Calculated properties

* gas-phase reaction Ru(acac)2(CO)2 + NH3 → Ru(NH2)(acac)(CO)2 + Hacac, acac: acetylacetonato: PBE0-D3(BJ) (remark: not checked against measurements; the saddle lies below the separated products; a lower saddle may have been missed; the barrier from the reactants' complex may be much higher) ΔH^‡ at 298 K for one step, referenced to isolated reactants 90.5 kJ/mol, entropy of activation at 298 K and 1 bar (elementary step, from separated reactants) -142 J/(mol K)
* NbI4 + CH3I abstraction channel of the gas-phase NbI5 + CH3 reaction: PBE0-D3(BJ)//ωB97X-D3(BJ) (remark: the same calculation in ωB97M-V missed its lab check on activation energies) enthalpy of the doublet transition state relative to the separated reactants at 298 K -8.5 kJ/mol
* gas-phase reaction HfI4 + Si(NH2)(OSiH3)3 → Hf(NHSi(OSiH3)3)I3 + HI, second reactant: a molecular model of an amino group on oxide; surface modeled: silicon oxynitride: PBE0-D3(BJ)//ωB97X-D3(BJ) (remark: not checked against measurements; another of the model's groups binds in the highest saddle, which may lie too low) enthalpic barrier at 298 K from infinitely separated reactants along the singlet reaction path 12.1 kJ/mol
* gas-phase reaction InMe2(dmp) + H2O → InMe(OH)(dmp) + CH4, dmp: 3-dimethylaminopropyl: PBE0-D3(BJ) (remark: not checked against measurements; the barrier from the reactants' complex may be much higher) ΔH^‡ at 298 K for one step, referenced to isolated reactants 57.5 kJ/mol, entropy of activation at 298 K and 1 bar (elementary step, from separated reactants) -149 J/(mol K)
* gas-phase reaction Ni(dmap)2 → NiH(dmap) + CH3N(CH3)CH2C(CH3)O, dmap: 1-dimethylamino-2-propoxide: r²SCAN+rVV10//ωB97M-V (remark: the same calculation in ωB97M-V missed its lab check on main-group barriers; the saddle lies below the separated products; a ground state's spin is unsure; the products need a change of spin) ΔH‡ at 298 K for one step 148.0 kJ/mol
* gas-phase formation of MoO2(C2H5)Br and Al(C2H5)2Br from MoO2Br2 and Al(C2H5)3 via ligand exchange: PW6B95-D3(BJ)//ωB97X-D3(BJ) (remark: not checked against measurements) enthalpic barrier at 298 K from infinitely separated reactants along the singlet reaction path -51.7 kJ/mol
* gas-phase reaction cyclo[C(CH2CH3)CH2CH2CH2CH2CH] → cyclo[C(CH2CH3)CHCH2CH2CHCH] + H2: PBE0-D3(BJ) (remark: the same calculation in ωB97M-V missed its lab check on main-group barriers) ΔH‡ at 298 K for one step 246.6 kJ/mol, ΔS‡ at 298 K and 1 bar for one step -2 J/(mol K)
* gas-phase reaction Hf(vinyl)(OMe)3 → HfH(OMe)3 + C2H2: ωB97M-V//PBE0-D3(BJ) (remark: not checked against measurements) enthalpy of activation, ΔH‡, at T = 298 K for one step 201.3 kJ/mol, one-step activation free energy at 298 K and 1 bar 202 kJ/mol, one-step activation free energy at 500 K and 1 bar 202 kJ/mol, one-step activation free energy at 700 K and 1 bar 201 kJ/mol
* gas-phase reaction MoOF4 + cyclo[OSiH2OSiH2OSiH2OSiH2] → MoO(OSiH2OSiH2OSiH2OSiH2F)F3, second reactant: a molecular model of a siloxane ring of four Si; surface modeled: silica: PBE0-D3(BJ)//ωB97X-D3(BJ) (ωB97X-V for some structures) (remark: not checked against measurements) enthalpic barrier at 298 K from infinitely separated reactants along the singlet reaction path 21.0 kJ/mol
* gas-phase reaction AlCl2(NMe2) → AlHCl2 + MeN=CH2: CCSD(T)//PBE0-D3(BJ) (remark: not checked against measurements; the saddle lies below the separated products) enthalpy of activation, ΔH‡, at T = 298 K for one step 167.4 kJ/mol
* gas-phase reaction B(nPr)3 → BH(nPr)2 + propene: ωB97M(2)//ωB97M-V (remark: the same calculation in ωB97M-V missed its lab check; the saddle lies below the separated products) enthalpy of activation, ΔH‡, at T = 298 K for one step 121.0 kJ/mol
* gas-phase reaction SiH2(CH3)2 → SiHCH3 + CH4: optB88-vdW//PBE0-D3(BJ) (remark: the same calculation in ωB97M-V missed its lab check on main-group barriers) ΔH‡ at 298 K for one step 279.5 kJ/mol
* homogeneous gas-phase protolytic reaction between BCl3 and HN(CH3)2 producing BCl2N(CH3)2 and HCl: PBE0-D3(BJ)//ωB97X-D3(BJ) (remark: the same calculation in ωB97M-V missed its lab check on activation energies) enthalpic barrier at 298 K from infinitely separated reactants along the singlet reaction path -15.6 kJ/mol
* gas-phase reaction Si(NCO)4 + HF → SiF(NCO)3 + HNCO: CCSD(T)//PBE0-D3(BJ) (remark: not checked against measurements; the barrier from the reactants' complex may be much higher) ΔH^‡ at 298 K for one step, referenced to isolated reactants 100.5 kJ/mol
* silyl-transfer reaction NbF5 + SiHCl3 → Nb(SiCl3)F4 + HF in the gas phase: CCSD(T)//ωB97X-D3(BJ) (remark: not checked against measurements; its basis overbinds saddles with such heavy atoms, so the barrier is probably too low) enthalpic barrier at 298 K from infinitely separated reactants along the singlet reaction path 173.0 kJ/mol
* gas-phase reaction WF6 + cyclo[NHSiH2NHSiH2] → W(cyclo[NSiH2NHSiH2])F5 + HF, second reactant: a molecular model of a silazane ring of two Si; surface modeled: silicon nitride: ωB97M-V//ωB97X-D3(BJ) (remark: not checked against measurements; a structure keeps a stray imaginary mode) enthalpic barrier at 298 K from infinitely separated reactants along the singlet reaction path 81.2 kJ/mol
* gas-phase reaction ZrCl3(NHiPr) → ZrHCl3 + HN=CMe2: r²SCAN-D4//PBE0-D3(BJ) (remark: not checked against measurements; the saddle lies below the separated products) enthalpy of activation, ΔH‡, at T = 298 K for one step 143.6 kJ/mol
* gas-phase reaction ZrEt4 + NH3 → ZrEt3(NH2) + C2H6: ωB97M(2)//PBE0-D3(BJ) (remark: not checked against measurements; the barrier from the reactants' complex may be much higher) ΔH^‡ at 298 K for one step, referenced to isolated reactants 14.9 kJ/mol
* the gas-phase ligand exchange Ru(C2H5)Cp(CO)2 + Si2H6 → RuHCp(CO)2 + CH3CH2SiH2SiH3: ωB97M-V//ωB97X-D3(BJ) (remark: not checked against measurements; part of the path wasn't followed, so the barrier may be higher) enthalpic barrier at 298 K from infinitely separated reactants along the singlet reaction path 173.5 kJ/mol
* gas-phase reaction SiCl(CH3)3 + cyclo[CH2SiH2CH2SiH2] → Si(CH3)3(CH2SiH2CH2SiH2Cl), second reactant: a molecular model of a carbosilane ring of two Si; surface modeled: a low-k organosilicate: PW6B95-D3(BJ)//ωB97X-D3(BJ) (remark: not checked against measurements; another of the model's groups binds in the highest saddle, which may lie too low) enthalpic barrier at 298 K from infinitely separated reactants along the singlet reaction path 182.5 kJ/mol
* gas-phase reaction Lu(NEtMe)3 → LuH(NEtMe)2 + MeN=CHMe: ωB97M(2)//PBE0-D3(BJ) (remark: not checked against measurements; the saddle lies below the separated products) enthalpy of activation, ΔH‡, at T = 298 K for one step 83.7 kJ/mol
* O + SiH2Cl2 → OH + SiHCl2 (abstraction, gas phase): r²SCAN-D4//ωB97X-D3(BJ) (remark: the same calculation in ωB97M-V missed its lab check on activation energies) ΔH‡(298 K) relative to separated reactants on the triplet surface -28.6 kJ/mol
* gas-phase oxidative addition of H2O to PtCl2(CO)2 to form PtH(OH)Cl2(CO)2: ωB97M-V//ωB97X-D3(BJ) (remark: this method missed its lab check on activation energies) enthalpic barrier at 298 K from infinitely separated reactants along the singlet reaction path 268.2 kJ/mol
* gas-phase reaction Ge(OMe)4 + H2O → Ge(OH)(OMe)3 + MeOH: r²SCAN-D4//PBE0-D3(BJ) (remark: not checked against measurements; the barrier from the reactants' complex may be much higher) ΔH^‡ at 298 K for one step, referenced to isolated reactants 35.3 kJ/mol
* the gas-phase reaction Pt(CH3)2(CO)2 → Pt(CO)2 + C2H6: rev-vdW-DF2//PBE0-D3(BJ) (remark: the same calculation in ωB97M-V missed its lab check on main-group barriers) ΔH‡ at 298 K for one step 170.2 kJ/mol
* gas-phase reaction InH2(OEt) → InH2(OH) + C2H4: ωB97M-V//PBE0-D3(BJ) (remark: not checked against measurements) enthalpy of activation, ΔH‡, at T = 298 K for one step 251.2 kJ/mol, one-step activation free energy at 298 K and 1 bar 251 kJ/mol, one-step activation free energy at 500 K and 1 bar 251 kJ/mol, one-step activation free energy at 700 K and 1 bar 251 kJ/mol
* gas-phase oxidative addition of NH3 to RhH(CO)3 to form RhH2(NH2)(CO)3: PW6B95-D3(BJ)//ωB97X-D3(BJ) (remark: the same calculation in ωB97M-V missed its lab check on activation energies) enthalpic barrier at 298 K from infinitely separated reactants along the singlet reaction path 161.4 kJ/mol
* TiF4 + SiH3N(CH3)2 → Ti(N(CH3)2)F3 + SiH3F (ligand exchange, gas phase): PW6B95-D3(BJ)//ωB97X-D3(BJ) (remark: not checked against measurements) enthalpic barrier at 298 K from infinitely separated reactants along the singlet reaction path -1.6 kJ/mol
* gas-phase reaction Mg(EtCp)2 + HF → Mg(EtCp)F + EtCpH: CCSD(T)//PBE0-D3(BJ) (remark: not checked against measurements; the reactants first form a complex; the barrier from the reactants' complex may be much higher) ΔH^‡ at 298 K for one step, referenced to isolated reactants -21.6 kJ/mol
* gas-phase abstraction Ru(dmbd)(CO)3 + NH2 → Ru(CH3C(CH2)C(CH2)CH2)(CO)3 + NH3, dmbd: 2,3-dimethylbutadiene: ωB97M-V//ωB97X-D3(BJ) (remark: this method missed its lab check on activation energies) enthalpy of the doublet transition state relative to the separated reactants at 298 K 26.4 kJ/mol
* the gas-phase ligand exchange Pt(CH3)2(cod) + BH3 → PtH(CH3)(cod) + BH2CH3, cod: 1,5-cyclooctadiene: ωB97M-V//ωB97X-D3(BJ) (remark: not checked against measurements) enthalpic barrier at 298 K from infinitely separated reactants along the singlet reaction path -13.7 kJ/mol
* gas-phase reaction RuBr3 + NH3 → RuBr2(NH2) + HBr: PBE0-D3(BJ) (remark: not checked against measurements; the saddle lies below the separated products; the products need a change of spin; the barrier from the reactants' complex may be much higher) ΔH^‡ at 298 K for one step, referenced to isolated reactants 53.4 kJ/mol, entropy of activation at 298 K and 1 bar (elementary step, from separated reactants) -135 J/(mol K)